Simulation summary

## RhCl(CO)₂* on Al-precovered Rh(111), 11.9 Al nm⁻², slab area 1.01 × 10⁻¹⁴ cm² per cell
r2SCAN+rVV10//rev-vdW-DF2 results
remark: the same calculation in rev-vdW-DF2 missed its lab check on clean surfaces; a bond is so stretched that an adsorbate may be little more than its pieces; an adsorbed state may be short-lived; it may split as it lands; the search may have missed a lower arrangement of the layer; the slab's lower magnetic state isn't used
adsorption energy (negative values indicate binding): -4.43 eV
change in adsorption energy relative to the clean surface (positive = weaker binding): -0.30 eV

## Ir(MeCp)(chd) adsorbed on Ir(211) precovered with 7.7 O per nm², 1.82 nm² cell, chd: 1,3-cyclohexadiene
RPBE//rev-vdW-DF2 results
remark: the same calculation in rev-vdW-DF2 missed its lab check on clean surfaces; an adsorbate's ring lies on the surface, and has nearly left its metal; an adsorbed state may be short-lived
adsorption energy (negative values indicate binding): 1.04 eV

## RuCp2 adsorbed on α-quartz SiO2(10-10) with 7.6 vicinal silanols per nm², molecularly adsorbed at 0.76 per nm²
HSE06-D3//r2SCAN+rVV10 results
remark: the same calculation in r2SCAN+rVV10 missed its lab check
E_ads (negative for stable adsorption): -0.63 eV

## SiH₃CH₃ on TaSi₂(101̄2) with Si termination and an Br precoverage of 7.9 per nm², slab area 1.53 × 10⁻¹⁴ cm² per cell
rev-vdW-DF2 results
remark: this method missed its lab check on clean surfaces; the surface itself rearranges; an adsorbed state may be short-lived; the layer has a lower arrangement that the search missed; may include a further rebuilding of the surface
adsorption energy (negative values indicate binding): -0.27 eV

## N2H4 adsorbed on bare bixbyite Y2O3(111), coverage 0.52 per nm², intact
r2SCAN+rVV10 results
E_ads (negative for stable adsorption): -1.52 eV

## CH₃(ads) on CH₂CHCH₂-precovered Ru(0001) with a CH₂CHCH₂ areal density of 2.9 × 10^14 cm⁻², slab area 1.02 × 10⁻¹⁴ cm² per cell
RPBE//rev-vdW-DF2 results
remark: the same calculation in rev-vdW-DF2 missed its lab check on clean surfaces
adsorption energy (negative values indicate binding): -1.39 eV
change in adsorption energy relative to the clean surface (positive = weaker binding): 0.39 eV

## Sn(NMe2)4 adsorbed on Si(111), with one Cl on each top Si atom, molecularly adsorbed at 0.87 per nm²
r2SCAN+rVV10 results
remark: not checked against measurements
E_ads (negative for stable adsorption): -0.59 eV

## NH₃ adsorbed on Mo(321) in the presence of 1.2 preadsorbed ethylbenzene molecules per nm², 1.67 nm² cell, PhEt: ethylbenzene
RPBE//rev-vdW-DF2 results
remark: the same calculation in rev-vdW-DF2 missed its lab check on clean surfaces
adsorption energy (negative values indicate binding): -0.58 eV

## adsorbed MoOCl₂ on the Si-terminated (110) surface of Mo₃Si at a preadsorbed Si coverage of 17.7 atoms nm⁻², slab area 1.35 × 10⁻¹⁴ cm² per cell
rev-vdW-DF2 results
remark: this method missed its lab check on clean surfaces; the search may have missed a lower arrangement of the layer
adsorption energy (negative values indicate binding): -3.44 eV

## CF₂ adsorbed on bare W-terminated WC(0001), molecularly adsorbed at 1.14 per nm²
r2SCAN+rVV10 results
remark: this method missed its lab check; at best metastable, as a reacted form is lower in r2SCAN+rVV10
E_ads (negative for stable adsorption): -2.91 eV

## H2O adsorbed on Al/Cu-terminated θ-CuAl2(101)
r2SCAN+rVV10//rev-vdW-DF2 results
remark: the same calculation in rev-vdW-DF2 missed its lab check
adsorption energy (negative values indicate binding): -0.66 eV

## MgCp2 adsorbed on hydroxylated hexagonal La2O3(0001), with 10.0 OH per nm², molecularly adsorbed at 0.83 per nm²
ωB97M-V//r2SCAN+rVV10 results
remark: not checked against measurements; partly dissociated, with a bond stretched by over 18%; one of several forms of this termination; the surface is metastable, as it has a lower form; a bond of the surface opens
E_ads (negative for stable adsorption): -1.70 eV

## SiHCl₃ adsorbed on bare Ti-terminated TiN(111), molecularly adsorbed at 1.08 per nm²
r2SCAN+rVV10 in VASP results
remark: this method missed its lab check; the slab's magnetism is unchecked; the slab's magnetism is probably much exaggerated; at best metastable, as a reacted form is lower in r2SCAN+rVV10
E_ads (negative for stable adsorption): -0.71 eV

## atomic F adsorbed on Al-terminated RuAl(100) precovered with 14.9 F per nm², slab area 1.07 × 10⁻¹⁴ cm² per cell
rev-vdW-DF2 results
remark: this method missed its lab check on clean surfaces; the surface itself rearranges; the layer rearranges into a higher form than its reference, and a lower one may exist
adsorption energy (negative values indicate binding): -4.80 eV
change in adsorption energy relative to the clean surface (positive = weaker binding): 1.13 eV

## SiH₃Cl adsorbed on Si-terminated tetragonal WSi₂(112) precovered with 9.6 CO per nm², slab area 1.24 × 10⁻¹⁴ cm² per cell
optB88-vdW//rev-vdW-DF2 results
remark: the same calculation in rev-vdW-DF2 missed its lab check on clean surfaces; the surface itself rearranges; the layer rearranges into a lower form than its reference; an adsorbed state may be short-lived; the layer has a lower arrangement that the search missed; the search may have missed a lower arrangement of the layer; may include a further rebuilding of the surface; the layer is metastable
adsorption energy (negative values indicate binding): -0.46 eV
change in adsorption energy relative to the clean surface (positive = weaker binding): -0.07 eV

## NiCl₂(ads) on (Al,Ni)-terminated NiAl(110) with preadsorbed Al (12.8 nm⁻²), slab area 0.94 × 10⁻¹⁴ cm² per cell
optB88-vdW//rev-vdW-DF2 results
remark: the same calculation in rev-vdW-DF2 missed its lab check on clean surfaces; it may split as it lands
adsorption energy (negative values indicate binding): -4.71 eV
change in adsorption energy relative to the clean surface (positive = weaker binding): -1.62 eV

## CH₃CH(CH₃)NH₂ adsorbate on Ni₂Al₃(101̄1), Al-terminated
r2SCAN+rVV10//rev-vdW-DF2 results
remark: the same calculation in rev-vdW-DF2 missed its lab check
adsorption energy (negative values indicate binding): -1.45 eV
reaction energy to form it from the gases CH₄, NH₃ and H₂: 0.89 eV

## AlH3 adsorbed on Pt(111)
r2SCAN+rVV10//rev-vdW-DF2 results
remark: the same calculation in rev-vdW-DF2 missed its lab check
adsorption energy (negative values indicate binding): -4.20 eV
ΔE_f vs. Al(s) and H₂(g): -2.65 eV

## SiH2(NEt2)2 adsorbed on bare GaN(10-10), coverage 0.55 per nm², intact
rev-vdW-DF2//r2SCAN+rVV10 results
remark: not checked against measurements; partly dissociated, with a bond stretched by over 18%
E_ads (negative for stable adsorption): -3.37 eV

## Si₂H₆ adsorbed on the CH₃O-precovered Si-terminated NbSi₂(101̄2) surface (7.8 CH₃O/nm²), slab area 1.53 × 10⁻¹⁴ cm² per cell
r2SCAN+rVV10//rev-vdW-DF2 results
remark: the same calculation in rev-vdW-DF2 missed its lab check on clean surfaces; the surface itself rearranges; an adsorbed state may be short-lived; it may split as it lands
adsorption energy (negative values indicate binding): -0.27 eV

## SiH3(NMe2) adsorbed on AlN(0001), with three F for every four top Al atoms, molecularly adsorbed at 1.00 per nm²
HSE06-D3//r2SCAN+rVV10 results
remark: not checked against measurements; the slab has an unscreened polarization field; a bond of the surface opens
E_ads (negative for stable adsorption): -2.29 eV

## SiH₂I₂ adsorbed on a bare GaAs(110) slab, molecularly adsorbed at 0.74 per nm²
r2SCAN+rVV10 results
remark: this method missed its lab check; at best metastable, as a reacted form is lower in r2SCAN+rVV10
E_ads (negative for stable adsorption): -0.84 eV

## SiHMe3 adsorbed on bare In0.5Ga0.5As(110), coverage 0.69 per nm², intact
HSE06-D3//r2SCAN+rVV10 results
remark: the same calculation in r2SCAN+rVV10 missed its lab check; the alloy is an ordered stand-in
E_ads (negative for stable adsorption): -0.83 eV

## atomic I adsorbed on Si-terminated PtSi(011) (axes b < a < c) precovered with 17.7 Pt per nm², 1.58 nm² cell
RPBE//rev-vdW-DF2 results
remark: the same calculation in rev-vdW-DF2 missed its lab check on clean surfaces
adsorption energy (negative values indicate binding): -2.23 eV
change in adsorption energy relative to the clean surface (positive = weaker binding): 0.09 eV